Computed values

Formula, Symmetry, experiment, Functional, Remark, Result
tetragonal CaOsPtSi₂, No. 119, -, PBEsol, -, stiffness matrix element C33 236.4 GPa; stiffness matrix element C44 80.74 GPa; Poisson's ratio (Voigt–Reuss–Hill average) 0.247; longitudinal wave velocity of the polycrystalline aggregate 5.322 km s⁻¹; polycrystalline shear wave velocity 3.085 km s⁻¹; ΘD (elastic) 398.9 K
cubic Ba₂InPO₆, No. 225, -, SevenNet-0 (machine-learned potential), -, longitudinal wave velocity of the polycrystalline aggregate 6.023 km s⁻¹; polycrystalline shear wave velocity 3.450 km s⁻¹; ΘD (elastic) 486.1 K
orthorhombic Ca₂Pd₂Cd, No. 71, -, HSE06, -, theoretical bandgap 0.00 eV
TiW5, P-3m1, -, EAM (force field), -, volume per atom 16.2 Å3/atom
cubic K₃SeH, No. 221, -, HSE06, -, ρ_calc 2.372 g/cm3; mean nearest-neighbour distance 2.799 Å; lattice parameter along the a axis 5.169 Å; mean bond length between the K site and its 2 nearest neighbours 2.584 Å
chalcopyrite CdGeAs₂, -, formation enthalpy = -64.8 kJ/mol, optB86b-vdW, doubtful: it includes the strain energy of another functional's geometry, heat of formation -0.04 eV atom⁻¹
rhombohedral Pb₃SnTe₄, No. 166, -, PET-OMAD-S (machine-learned potential), -, stiffness matrix element C44 41.87 GPa; Poisson's ratio (Voigt–Reuss–Hill average) 0.273; longitudinal wave velocity of the polycrystalline aggregate 2.926 km s⁻¹; polycrystalline shear wave velocity 1.634 km s⁻¹; ΘD (elastic) 169.2 K
tetragonal CdGeN₂, No. 119, -, HSE06, -, lowest optical phonon frequency at Γ (imaginary shown as negative) 66.26 cm^-1